Computed values

compound  space group  system  method  remark  result
4H-SiC(000$\bar{1}$) with single-bilayer steps and hydrogen passivation everywhere but the reaction site  -  reaction SiH2(g) → SiH2* (addition to dangling bonds; the Si atom bridges the two sites) at two neighbouring atoms of a step's edge (bare Si and bare Si), surface cell area 2.62 nm²  rev-vdW-DF2//r2SCAN+rVV10  not checked against measurements; a structure isn't fully relaxed; its electronic state is in doubt  product energy referenced to the separated reactants -4.13 eV
ferroelectric orthorhombic ZrO$_{2}$  -  Zr-site Ba, Δμ$_{i}$ = 0 for all elements, relative to the elemental phases  HSE  a hybrid suits this metal reservoir poorly; not checked against measurements  formation energy (E$_{F}$ = E$_{g}$/2) 5.83 eV; energetically most favorable charge state, Fermi level halfway between VBM and CBM -2 e; formation energy E$_{f}$ of the defect with charge -2 for a Fermi level at the top of the valence band 11.36 eV
Al7 Ga1 N8  Cm  H interstitial, alloy with an ordered atomic arrangement  G0W0@r2SCAN + r2SCAN relaxation energies  a lower state may be missing; the host's gap may be too narrow; not converged with the cell's size; not checked against measurements  charge-state transition level (+/−) referenced to the VBM 3.39 eV
dissociative electron capture by gaseous SnFBr to give SnBr⁻ and atomic fluorine  -  -  CCSD(T)//ωB97X-D3(BJ)  not checked against measurements  thermodynamic energy threshold E$_{thr}$ at 0 K 3.62 eV
cubic InP  F$\bar{4}$3m  In-site Re, Δμ$_{i}$ = 0 for all elements, relative to the elemental phases  rev-vdW-DF2 with HSE06 band edges  not checked against measurements  formation energy (E$_{F}$ = E$_{g}$/2) 2.11 eV; energetically most favorable charge state, Fermi level halfway between VBM and CBM 0.00 e
AlCl3 adsorbed on aminated monoclinic HfO2(001), with 3.8 bridging NH2 and 3.8 bridging OH per nm²  -  coverage 0.95 per nm², intact  RPBE-D3//r2SCAN+rVV10  not checked against measurements; the surface is metastable, as it has a lower form  ΔE$_{ads}$ relative to ½ Al$_{2}$Cl$_{6}$(g) -1.62 eV
[Mn(C$_{3}$H$_{4}$N$_{2}$)(H$_{2}$O)$_{5}$]2+ (solvent: water)  -  octahedral, sextet, ligand bound by 1 ring N, protonated at ring N; ligand, in any protonation state: pyrazole  B3LYP-D4/C-PCM with no outer waters  -  bond length d(Mn–N) to the ligand's ring donor atom 2.186 Å; shortest Mn–OH2 bond length 2.218 Å; maximum Mn–O(water) bond length 2.248 Å
a-SiO$_{2}$ with an OH site density of 4.1 sites/nm²  -  reaction [C2H3O2]* + MoOF4 → F* + [C2H3O2]MoOF3 at a full inhibitor layer of acetic acid (bound by AcOH + OH* → C2H3O2* + H2O; 3.4 per nm²), less one molecule per cell,, 1.45 nm² surface unit cell  r2SCAN+rVV10  not checked against measurements; one patch of a glass that a learned potential made; the slab has a lower form  E(adsorbed products) − E(separated reactants) -1.15 eV; reaction energy including product desorption, relative to the separated reactants -0.27 eV
initially bare Si0.5Ge0.5(100), with buckled dimers (p(2×2)), after adsorbing 3.3 HCl per nm²  -  removal of one surface atom as GeH(g), surface unit cell of 1.23 nm²  rev-vdW-DF2//r2SCAN+rVV10  not checked against measurements; an upper bound; one random arrangement of the alloy  removal energy at the easiest site found, with any ligands taken from the surface 5.24 eV
bare W(110)  -  reaction [C5H7O2]* + HfCp(NMe2)3 → NMe2* + [C5H7O2]Hf(C5H5)(NMe2)2* (HfCp(NMe2)3 = (cyclopentadienyl)tris(dimethylamido)hafnium) at a full inhibitor layer of acetylacetone (enol) (bound by Hacac → C5H7O2* + ½ H2; 2.7 per nm²), 1.48 nm² cell, gas at 10 Pa  transition-state theory on rev-vdW-DF2//r2SCAN+rVV10  not checked against measurements; from a constrained structure, not a true saddle; the final products' energy is unknown; with estimated vibrations  log10 of net reaction events per site per second at 150 °C, disregarding competing reactions -54.8; log10 of net reaction events per site per second at 250 °C, disregarding competing reactions -45.7; log10 of net reaction events per site per second at 350 °C, disregarding competing reactions -39.5
amorphous InGaZnO$_{4}$ (a-InGaZnO$_{4}$)  -  Ga atom (neighbours O at 1.81, 1.84 and 1.87 Å; nearest metal Ga at 2.87 Å; 1.84 Å from the defect) with the most spin in its sphere at an O vacancy (charge +1; the missing O was bonded to 1 In, 2 Ga and 1 Zn; nearest metals Ga at 1.8 Å, Zn at 2.1 Å, In at 2.3 Å, Ga at 2.3 Å and Ga at 3.4 Å)  HSE06 on r2SCAN geometries  a learned potential made the glass; it may ionize in a larger cell; this form is never the stable one in HSE06  s-orbital spin population in the atom's PAW sphere 0.086 electrons; spin-up minus spin-down p occupancy of the atom's PAW sphere 0.084 electrons; atomic d spin population ρ$_{d}$ within the PAW radius 0.010 electrons
an isolated pair of neutral Kr and I atoms  -  lowest electronic state found  scalar-relativistic r2SCAN  -  HOMO energy at 2.2 Å -4.31 eV; HOMO energy at 2.4 Å -5.38 eV; HOMO energy at 2.6 Å -6.24 eV; HOMO energy at 2.8 Å -6.60 eV; HOMO energy at 3 Å -6.70 eV; HOMO energy at 3.25 Å -6.80 eV
gas-phase reaction Nb(OMe)5 + NH3 → Nb(NH2)(OMe)4 + MeOH  -  -  PBE0-D3(BJ)  not checked against measurements  ΔH(298 K) of reaction 44.8 kJ/mol; reaction entropy change at 298 K, 1 bar 14 J/(mol K)
F/TiN(111) (1 ML, adsorbed at the next-layer N sites)  -  tricarbonyl(trimethylenemethane)ruthenium adsorbed, 0.93 nm² surface unit cell  r2SCAN+rVV10  -  minimum O(molecule)–F(surface) distance 2.89 Å; Bader net charge of the adsorbate 0.01 e
ZrO$_{2}$ (Pca2₁) doped with Ce at 25% of the cation sublattice  -  σ = 0, Zr$_{24}$Ce$_{8}$O$_{64}$ SQS (one configuration), monodomain, direction 1 = longest axis, direction 3 = +P defined from the fluorite structure  HSE  not checked against measurements; the polar phase is strongly distorted  e31 -0.63 C/m²; e32 -1.04 C/m²; e15 -0.11 C/m²; e24 0.74 C/m²
CdTe  F-43m  Be on Cd's site at the intrinsic stacking fault on (111), charge 0  HSE06 on r2SCAN geometries  not checked against measurements  E$_{seg}$ at the site nearest the fault plane, negative for binding 0.019 eV; segregation energy at the lowest-energy site near the fault (negative = bound) 0.000 eV